Simulation summary

At the PBEsol level, HfLi₂AgAuHg [Pc, #7] (superlattice with a 2 + 2 repeat) shows an enthalpy of formation of -0.21 eV/atom.